Calculated properties

When a single gas-phase pair of neutral Be and B atoms (energies in the center-of-mass system, collision at zero impact parameter, lowest state found) is calculated with scalar-relativistic r2SCAN (remark: not checked against measurements), the distance of closest approach at 1000 eV is 0.1445 angstrom and the distance of closest approach at 3000 eV is 0.0666 angstrom.
We ran r2SCAN+rVV10 on a 6-atom Rh cluster on bare α-MoO3(010) (lowest form found, unreacted with the surface) (remark: this method missed its lab check) and found that its energy per atom to break the cluster up completely into isolated adatoms on the surface is 0.38 eV, its energy per atom relative to the bulk metal is 1.92 eV, its binding energy per atom relative to free atoms (positive = bound) is 3.87 eV, its binding energy relative to separate adsorbed clusters of 4 and 2 atoms (positive if bound) is 0.34 eV and its binding energy relative to separate adsorbed clusters of 3 and 3 atoms (positive if bound) is 0.77 eV.
We ran r2SCAN+rVV10 on a free-standing (011) slab of polar orthorhombic (Pca21) ZrO2 with 4 cation layers (polar c axis, 38 Å² surface cell with 3 H2O adsorbed per face and 1 H⁺ moved from the P+ face to the P− face) (remark: not checked against measurements) and found that its mean bond distance to the cation for 1-coordinate H2O on the positively polarised face is 2.19 angstrom and its Bader charge averaged over H2O species bonded to 1 cation at the surface with positive bound charge is 0.00 e.
We ran HSE06 + Boltzmann transport with a constant mean free path on Ca5Si3 (I4/mcm) (r2SCAN structure) (remark: the same calculation in r2SCAN missed its lab check; the structure isn't fully relaxed; its Fermi surface is small, so slight doping could change this greatly; the mean Hall coefficient's sign depends on the scattering that is assumed) and found that its ordinary Hall coefficient R0 at 295 K in a weak field parallel to a (negative for electron-like carriers) is 45.5 ×10⁻¹⁰ m³/C, its ordinary weak-field Hall coefficient at 295 K with the field along the c axis (negative for electron-like carriers) is -114 ×10⁻¹⁰ m³/C and its 295 K ordinary Hall coeff. (low field, avg. over directions, − for electrons, + for holes) is -7.55 ×10⁻¹⁰ m³/C.
When a Co(Al) center in cubic aluminium arsenide (lowest-energy structure taken separately for each charge) is calculated with DD-r2SCAN (remark: not checked against measurements), the diagonal component of the isotropic elastic dipole tensor, P11 = P22 = P33 (charge state -1, EF at VBM, positive for lattice expansion) is -0.4 eV.
We ran HSE06-D3//r2SCAN+rVV10 on C2H4 on AlN(0001) terminated by a 3:1 mix of NH2 and NH3 on the top Al atoms (intact molecule, surface coverage 1.00 nm^-2) (remark: not checked against measurements; the slab has an unscreened polarization field) and found that its E_ads (negative for stable adsorption) is -0.23 eV.
We ran rev-vdW-DF2 on the elementary step CHCH(C)O* + * → CHCHO* + C* on Mo(111) (remark: this method missed its lab check) and found that its activation energy from the adsorbed reactant is 0.96 eV.
We ran HSE06-D3(BJ)//r2SCAN+rVV10 on the reaction Ga* + 3 F* + Zn(C2H5)2(g) → Ga vacancy + GaF2(C2H5)(g) + ZnF(C2H5)(g) at a top Ga atom (originally bonded to 5 F) on GaF3(01-12) at its fivefold site (simulation cell with a 2.01 nm² cross-section parallel to the surface) (remark: r2SCAN+rVV10 missed its lab check on which materials etch) and found that its total reaction energy per atom removed is 3.52 eV.
When boron-doped 4H-SiC (P6_3mc) containing 1.0×10²¹ cm⁻³ of substitutional B_Si (2.08% of that sublattice) (neutral impurity under periodic boundary conditions, hexagonal-layer site surrounded by 4 C, site-symmetry group 3m, cell held at the undoped r2SCAN lattice, without spin-orbit coupling) is calculated with HSE06 on r2SCAN geometries (remark: not checked against measurements; another form is close in energy, and other methods may prefer it), the number of free holes contributed by each dopant atom is 1.
We ran rev-vdW-DF2 on the reaction Hf(NH)Br2* → Hf(NH)Br* + Br* on Hf/N-terminated HfN(100) (remark: this method puts whole depositions too far uphill; the program warned about an electronic state) and found that its reaction energy with each species adsorbed separately is 0.00 eV.
When polar orthorhombic (Pca21) ZrO2 with In on 3.12% of the cation sites and Ta on 3.12% of the cation sites (0 GPa, Zr30InTaO64 quasirandom supercell, single configuration, single domain, 1-axis on the long axis, 3-axis on the polarization vector as defined from cubic fluorite) is calculated with LDA (remark: not checked against measurements), the piezoelectric coefficient d33 is -3.4 pm/V, the piezoelectric coefficient d31 is -1.2 pm/V, the piezoelectric coefficient d32 is -2.7 pm/V, the piezoelectric coefficient d15 is -2.1 pm/V, the piezoelectric coefficient d24 is 8.9 pm/V and the clamped-film piezoelectric coefficient d33,f along c is -4.79 pm/V.
When Rh(CH2CHCCH2)* → Rh* + CH2CHCCH2* on the Rh(111) surface is calculated with RPBE//rev-vdW-DF2 (remark: this method puts whole depositions too far uphill), the reaction energy with each species adsorbed separately is 0.15 eV.
When a freestanding 0.34 nm (110) film of cubic AlPt (P213, #198) (6 atomic planes, both surfaces ending in Al 0.65 Å above the adjacent Al/Pt plane as cut, [1-10] transport direction, at 300 K) is calculated with PBEsol on rescaled r2SCAN geometries (remark: not checked against measurements), the Sharvin conductance per width GSh/W at a Fermi-level offset of -0.2 eV is 2.16 G₀/nm, the Sharvin conductance per width GSh/W at a Fermi-level offset of -0.1 eV is 2.22 G₀/nm, the Sharvin conductance per width GSh/W at a Fermi-level offset of +0.1 eV is 2.78 G₀/nm and the Sharvin conductance per width GSh/W at a Fermi-level offset of +0.2 eV is 2.91 G₀/nm.
We ran r2SCAN+rVV10 on pseudomorphic Mo on 1L-MoS2 (θ = 3 ML) and found that its surface work function is 4.20 eV, its closest film–substrate contact to S, first film layer is 2.38 angstrom, its mean Bader charge per first-layer atom is 0.44 e, its absolute value of the Hirshfeld-projected spin moment per atom, top layer is 0.00 Bohr magnetons and its top-layer d-band centroid relative to the Fermi energy is 0.09 eV.
When the reaction 3 Ir(EtCp)(cod)(g) + 5 SiH2I2(g) → Ir3Si5(s) + 3 cyclo[C(CHCH3)CHCHCHCH](g) + 3 CHCCCH(g) + 6 C2H2(g) + 31/2 H2(g) + 10 I(g) (cod: 1,5-cyclooctadiene) is calculated with rev-vdW-DF2 (remark: this method missed its lab check, putting depositions too far uphill), the electronic energy of reaction is 44.37 eV, the free energy change of the reaction at 200 °C, 1 bar of each gas is 21.58 eV, the free energy change of the reaction at 300 °C, 1 bar of each gas is 17.52 eV and the free energy change of the reaction at 400 °C, 1 bar of each gas is 13.41 eV.
We ran HSE06 (partly with r2SCAN force constants) + T-matrix and Boltzmann transport on the O vacancy in β-gallia (four-coordinate oxygen site, q = +2, without phonon-carrier scattering, defect density 1 × 10²⁰ cm⁻³) (remark: the same calculation in r2SCAN missed its lab check on dopants that give free carriers; the defect's scattering is probably a little low; the longest shear waves are probably too slow; a lower structure may have been missed; this charge state may not be the stable one) and found that its average inverse phonon lifetime due to defects at 1 THz is 0.68 ns⁻¹.